Formula	Space group	System	Functional	Result
TlY2RbSe4	P-6m2	+1% biaxial strain in the (11-20) plane	HSE06	calculated band gap 2.5 eV
Cu2Co	P-3m1	-1.5% biaxial strain in the (0001) plane	mBEEF	net spin moment 0.6 μB/atom
Ni2BaSi	P63/mmc	-	MACE-MPA-0 (machine-learned potential)	formation energy from the elements -0.4 eV per atom
Hg6MgS7	R3m	-	PBEsol	average volume per atom 25 A^3/atom